First-principles data

r2SCAN meta-GGA predicts that SrSeO3 (Pnma) has a bulk over shear modulus of 1.94, a longitudinal sound speed of 4.51 km/s, a transverse sound speed of 2.49 km/s, a mean sound speed of 2.78 km/s, a Debye temperature of 333 K and a minimum lattice thermal conductivity of 0.86 W/(m K).
r2SCAN+rVV10 predicts that C10H15N9Zn (P-1) has an energy of formation of 0.02 eV/atom.
r2SCAN+U+rVV10 shifted to the HSE06 gap predicts that MnNaK2Br5 (Cmc2_1, No. 36) has a refractive index at long wavelengths of 1.74, an electronic permittivity of 3.04, a refractive index at 589 nm of 1.78, a birefringence at long wavelengths of 0.020, a birefringence at 589 nm of 0.023 and a Abbe number of 33.
r2SCAN meta-GGA predicts that SnAlAu4Li2 (R-3m, No. 166) has a plasma frequency of 7.15 eV, a rms Fermi velocity of 11.3 ×10⁵ m/s, a resistivity times mean free path of 11.2 ×10⁻¹⁶ Ω m², a lowest plasma frequency of 6.96 eV, a highest plasma frequency of 7.24 eV and a resistivity times mean free path along best axis of 10.9 ×10⁻¹⁶ Ω m².
r2SCAN meta-GGA predicts that AlZr2Hf (P4/mmm, No. 123) has a reflectance (450 nm) of 45 %, a reflectance (550 nm) of 56 %, a reflectance (633 nm) of 60 % and a reflectance (650 nm) of 59 %.
r2SCAN+rVV10 gives Bi3CuY5 (P-62m, No. 189) a net spin moment (with spin-orbit coupling) of 2.16 μB per formula unit.
HSE06 hybrid DFT gives TiBa2As3 (Cmcm, No. 63) a theoretical band gap of 0.00 eV.
r2SCAN+U shifted to the HSE06 gap predicts that Cr2SrBa2O6 (I4/mmm, No. 139) has a refractive index at long wavelengths of 2.10, an electronic permittivity of 4.40, a refractive index at 589 nm of 2.52, a birefringence at long wavelengths of 0.117, a birefringence at 589 nm of 0.644 and an onset of direct absorption at 1 per μm of 2.07 eV.